Calculated properties

compound  symmetry  system  method  remark  result
clean CoSi2(111) surface terminated by a Si-Co-Si trilayer  -  etch step NF3(g) → F (on 1 Si) + NF2 (near the surface, with no covalent bond to it) (NF3 breaking its N-F bond), cell area 1.10 nm²  rev-vdW-DF2//r2SCAN+rVV10  not checked against measurements; the path was followed in a higher electronic state  reaction energy (from the separated reactants to the product) -2.07 eV
non-crystalline InGaZnO4 formed by cooling at 270 kelvin per picosecond  -  O atom (bonded to 3 In and 1 Zn; 3.43 Å from the defect) at an O vacancy (charge +2; the missing O was bonded to 1 In and 3 Zn; nearest metals Zn at 1.9 Å, Zn at 2.1 Å, In at 2.6 Å, Zn at 2.9 Å and Ga at 3.3 Å)  LAK on r2SCAN geometries  such values missed their lab check; a learned potential made the glass; includes a lasting rearrangement of the glass  quadrupole coupling C_Q of ¹⁷O 2.93 MHz
gaseous InH2(SiMe3)  -  name: dihydrido(trimethylsilyl)indium  binary-encounter-Bethe (BEB) theory on Hartree-Fock orbitals with an ωB97M-V threshold  not checked against measurements  electron-impact ionization rate coefficient (Maxwellian electrons, kT = 2 eV) 6e-16 m³/s; electron-impact ionization rate coefficient (Maxwellian electrons, kT = 3 eV) 4.2e-15 m³/s; electron-impact ionization rate coefficient (Maxwellian electrons, kT = 5 eV) 2.5e-14 m³/s; electron-impact ionization rate coefficient (Maxwellian electrons, kT = 10 eV) 1.2e-13 m³/s
amorphous TiO2 with 4.1 OH per nm²  -  reaction [C4H9S]* + MoCl5 → Cl* + [C4H9S]MoCl4 at a full inhibitor layer of butanethiol (bound by BuSH + OH* → C4H9S* + H2O; 2.7 per nm²), 1.46 nm² cell  HSE06-D3(BJ)//r2SCAN+rVV10  not checked against measurements; one patch of a glass that a learned potential made; the separated products may be too high  reaction energy (from the separated reactants to the separated products) -0.46 eV
reaction Al(CH3)* + H* → Al* + CH4* on Al/Rh-terminated RhAl(110)  -  -  optB88-vdW//rev-vdW-DF2  this method puts whole depositions too far uphill  reaction energy (each species adsorbed separately) 0.66 eV
a vacancy of O at the 180° domain wall on (010) in polar orthorhombic (Pca21) HfO2  -  with the tetragonal pattern reversed and the polar layers in register, which is locally Pbca, charge 0, defect at (0.25, 0.75, 0.25) of the non-polar parent's cell, 3-fold O site, one defect per 106 Å² of wall  PBEsol on r2SCAN+rVV10 geometries  not checked against measurements  binding energy to the wall (positive if they attract) 0.013 eV; size of its energy difference between the two domains 0.001 eV
bixbyite indium oxide  -  substitutional bismuth impurity at the indium site (Bi_{In}), at the 24d position, 6 × O at ⟨d⟩ = 2.19 Å  HSE06  a further charge may be stable  highest stable charge 2 e; lowest stable charge 0.00 e
P21/c ZrO2 with 6.25% of the cations replaced by Ba, charge-balanced by O vacancies at 3.12% site concentration  -  coherent with the (001) plane of the polar phase at +2% biaxial strain, in its own most stable orientation, one SQS supercell (Zr30Ba2O62)  r2SCAN  not checked against measurements  shortest edge of the pseudocubic cell 5.173 Å; middle edge of the pseudocubic cell 5.188 Å; longest edge of the pseudocubic cell 5.438 Å
splitting of a free WF3Cl3 molecule into neutral WF2Cl3 and F fragments  -  -  r2SCAN-D4//ωB97X-D3(BJ)  not checked against measurements  bond dissociation energy at 0 K 4.47 eV
H-terminated Si(110) (apart from the reaction site)  -  band of the Si-H stretch of SiH bonded to two Cl and Ge (one mode per cell) at the reacting site after the step SiH2Cl2(g) → SiHCl2* + H* (at two bonded surface atoms (bare Ge and bare Ge)), simulation cell of 1.3 nm²  r2SCAN+rVV10  the product may have lower forms  harmonic wavenumber 2248 cm-1; anharmonic wavenumber (Morse estimate) 2168 cm-1; harmonic wavenumber with D in place of H 1618 cm-1
substrate-free Hf0.5Zr0.5O2 film 8 cation layers thick, cut parallel to the (-101) plane of the monoclinic P21/c crystal  -  alternating Hf and Zr planes, 3 H2O adsorbed per 35 Å² cell on each surface  LDA on r2SCAN+rVV10 geometries  not checked against measurements; sensitive to the arrangement of H  magnitude of the difference between its faces' vacuum levels 0.00 eV
the reaction CH3CH(CH2)NC(CH3)N* → CH3C(N)NCH(CH2)CH2* + H* on Al/Co-terminated CoAl(110)  -  -  optB88-vdW//rev-vdW-DF2  the same calculation in rev-vdW-DF2 missed its lab check  activation barrier from the adsorbed reactant 1.17 eV
gas-phase reaction [Hf(SiH3)4]2 → 2 Hf(SiH3)4  -  -  a collision-limit estimate on ωB97M(2)//PBE0-D3(BJ)  not checked against measurements  log10 of an upper bound on the high-pressure rate constant in s⁻¹ (200 °C) -31.2; log10 of an upper bound on the high-pressure rate constant in s⁻¹ (300 °C) -21.3; log10 of an upper bound on the high-pressure rate constant in s⁻¹ (400 °C) -14.4
germanium  -  substitutional calcium atom (Ca_{Ge}), charge state -2, off-site Ca (interstitial–vacancy-like), free-carrier scattering neglected, defect concentration 1×10²⁰ cm⁻³  r2SCAN + T-matrix and Boltzmann transport  this method missed its lab check on dopants that give free carriers  lattice thermal conductivity at 300 K (free paths limited by boundaries to 20 nm) 5.41 W/(m K); lattice thermal conductivity at 300 K (free paths limited by boundaries to 100 nm) 8.81 W/(m K); lattice thermal conductivity at 300 K (free paths limited by boundaries to 1000 nm) 13.2 W/(m K)
gas-phase reaction Cu(dmap) + H2O → Cu(OH) + Hdmap  -  dmap: 1-dimethylamino-2-propoxo  CCSD(T)//PBE0-D3(BJ)  not checked against measurements; a large T1 diagnostic  reaction enthalpy at 298 K 74.3 kJ/mol
an isolated pair of neutral Al and Kr atoms  -  lowest electronic state found, relative to the separate atoms  scalar-relativistic MP2  not checked against measurements  interaction energy (1.2 Å apart) 48.39 eV; interaction energy (1.3 Å apart) 33.72 eV; interaction energy (1.4 Å apart) 23.41 eV; interaction energy (1.5 Å apart) 16.27 eV; interaction energy (1.6 Å apart) 11.36 eV; interaction energy (1.8 Å apart) 5.680 eV
Ga2O3 bulk  C2/m  etch reaction 1/2 Ga2O3(s) + 3 HCOOH(g) → Ga(HCOO)3(g) + 1.5 H2O(g)  rev-vdW-DF2//r2SCAN+rVV10  only r2SCAN+rVV10 has a lab check's verdict  overall reaction energy per atom removed 0.39 eV
AlN(0001) with its top Al layer fully capped by NH2 and NH3 in a 3:1 ratio  -  Si atom (in Cl3Si; bonded to 3 Cl, and to N of the surface) of reacted SiCl4 (split into Cl3H2NSi (with NH2 from the slab, with no bond to the surface) and Cl (on Al)), at a coverage of 1.00/nm²  HSE06 ΔSCF on r2SCAN+rVV10 geometries  its lab check passed, but had no case like this; the slab has an unscreened polarization field; the slab's own field lowers the top's lines by roughly 0.55 eV against the substrate's; other products may be lower  core-level Si 2p3/2 binding energy (from the vacuum level of the adsorbate-free surface, calibrated to one measured line) 107.76 eV
amorphous In-Ga-Zn oxide (In:Ga:Zn = 4:2:3)  -  O atom (neighbours In at 2.05 Å (which has 5 O), In at 2.06 Å (5 O), In at 2.14 Å (5 O); 2.54 Å from the defect) at an O vacancy holding one H (charge -1; as H on metal; the missing O was bonded to 3 In and 1 Zn; nearest metals In at 1.9 Å, In at 2.2 Å, In at 2.2 Å, In at 2.4 Å and Zn at 2.9 Å)  LAK ΔSCF on r2SCAN geometries  not checked against measurements; a learned potential made the glass; it may ionize in a larger cell; metals trap two of the electrons, and in HSE06 such forms are almost never as stable as charge +1; without the cell's charged background, about 0.2 eV higher per unit of positive charge  core-level O 1s binding-energy shift (relative to its element's mean in the defect-free film) -1.75 eV
a-SiO2 (4.1 OH/nm²)  -  reaction [CHO2]* + MoO2Cl2 → Cl* + [CHO2]MoO2Cl at a full inhibitor layer of HCOOH (bound by HCOOH + OH* → CHO2* + H2O; 4.1 per nm²), supercell area of 1.45 nm²  optB88-vdW//r2SCAN+rVV10  not checked against measurements; an unconfirmed saddle; one patch of a glass that a learned potential made; the slab has a lower form  transition-state energy (relative to the separated reactants) 0.81 eV; activation barrier (from the adsorbed state) 1.78 eV
Cp/Mo(321)  -  A = 1.11 nm²  r2SCAN+rVV10//rev-vdW-DF2  not checked against measurements  mean formation energy per adsorbate (0.9 per nm², against CH4(g) and H2(g)) 3.54 eV; mean formation energy per adsorbate (1.8 per nm², against CH4(g) and H2(g)) 3.61 eV; mean formation energy per adsorbate (2.7 per nm², against CH4(g) and H2(g)) 3.82 eV; mean formation energy per adsorbate (3.6 per nm², against CH4(g) and H2(g)) 4.33 eV
decomposition of SiH3N(CH3)2* to SiH2N(CH3)2* + H* over Ni/Si-terminated NiSi(111) in the presence of coadsorbed CH2CHCH2 (1.7 nm⁻²)  -  A = 1.16 nm²  rev-vdW-DF2  this method missed its lab check on clean surfaces' barriers  energy of the transition state relative to the gas-phase reactant -0.87 eV
gaseous GaMe2Et  -  name: ethyldimethylgallium  CCSD(T)//ωB97X-D3(BJ)  -  vertical ionization energy 9.21 eV
α-PbO2-type TiO2 with 4 F substituted for O and 1 Ti vacancy per 8 formula units  -  lowest-energy configuration found, zero stress  LDA  the same calculation in r2SCAN+rVV10 missed its lab check; these methods wrongly put other TiO2 phases below rutile; the α-PbO2-type cell's phonons weren't tested  energy relative to the rutile phase 3.6 meV per formula unit
disordered RuO2 layer on Ru(0001), with 3.8 OH per nm² (a model of ruthenium's native oxide)  -  reaction Ru(tmm)(CO)3 → Ru(tmm)(CO)2* + CO (Ru(tmm)(CO)3 = tricarbonyl(trimethylenemethane)ruthenium) at a full inhibitor layer of (dimethylamino)trimethylsilane (bound by SiMe3(NMe2) + H* → SiC3H9* + C2H7N; 2.5 per nm²), less one molecule per cell,, 1.57 nm² cell  r2SCAN+rVV10  not checked against measurements; from a constrained structure, not a true saddle; one patch of a glass that a learned potential made; the true top may be higher  transition-state energy (relative to the separated reactants) 0.35 eV; activation barrier (from the adsorbed state) 1.06 eV; shift of the transition-state energy by the inhibitor (inhibited less uninhibited surface, each at its best site) 0.03 eV
amorphous In-Ga-Zn oxide (In:Ga:Zn = 2:1:1)  -  O atom (bonded to 2 In and 2 Ga at 1.88 to 2.47 Å), defect-free, quenched sample 3  LAK on r2SCAN geometries  such values missed their lab check; a learned potential made the glass  quadrupole coupling C_Q of ¹⁷O -2.48 MHz
amorphous 1:3:6 indium-gallium-zinc oxide  -  metal with a share of the trapped electrons at an O vacancy holding one H (charge -1; with two electrons trapped on metals)  r2SCAN ΔSCF  not checked against measurements; a learned potential made the glass; without the cell's charged background, about 0.2 eV higher per unit of positive charge; most sites may ionize in a larger cell; some sites include a lasting rearrangement of the glass; most sites are probably less stable than at charge +1  core-level Zn 2p binding-energy shift (relative to its element's mean in the defect-free film, mean over 9 sites where that is Zn) -0.12 eV; core-level Zn 2p binding-energy shift (relative to its element's mean in the defect-free film, lowest of 9 sites where that is Zn) -0.75 eV; core-level Zn 2p binding-energy shift (relative to its element's mean in the defect-free film, highest of 9 sites where that is Zn) 0.38 eV
electron-attachment-induced cleavage of vapor-phase SiH2I2 into neutral SiHI2 and the atomic hydrogen anion  -  -  PBE0-D3(BJ)//ωB97X-D3(BJ)  not checked against measurements  thermochemical threshold energy at 0 K 2.89 eV
Ti-adsorbed bcc W(110), 1 Ti atom per simulation cell  -  A = 114 Å² per surface cell  PBEsol + Boltzmann transport  the same calculation in r2SCAN missed its lab check; a lower electronic state was found but not used  diffuseness 1 - p of electron scattering (share of drift momentum lost, 0 if specular) 0.403; added resistivity times thickness per surface of a thick film (averaged over current directions) 5.41 μΩ cm nm; added resistivity times thickness per surface of a thick film (current along [001]) 6.39 μΩ cm nm; added resistivity times thickness per surface of a thick film (current along [1-10]) 4.42 μΩ cm nm; diffuse-scattering cross-section per defect 39.0 Å²; rise in resistivity times thickness over the clean surface's, scaled to one defect per nm² 5.23 μΩ cm nm
amorphous 1:2:1 indium-gallium-zinc oxide  -  O atom (bonded to 1 In and 2 Ga at 1.80 to 2.10 Å), quenched structure 1, no defects  HSE06 on r2SCAN geometries  such values missed their lab check; a learned potential made the glass  quadrupole coupling C_Q of ¹⁷O 3.97 MHz
the aqueous cleavage of the Si-N bond of SiF-NH at a corner of the cage Si4(NH)6, whose other corners bear H (a cluster model of silicon nitride) by water (helped by H3PO4)  -  3 further explicit waters, etchant at 1 mol/L, an alternative to the lowest path found, associative path  PBE0-D3(BJ)/SMD//B3LYP-D4  this method missed its lab check; ωB97M-V's Si-N barriers are far below those from measured etch rates  Gibbs energy barrier at 25 °C (largest rise from the reactants or any minimum reached first) 17.0 kJ/mol
gaseous TiClI⁺  -  cation of: chloroiodotitanium  ωB97M-V//ωB97X-D3(BJ)  -  ground-state spin multiplicity 2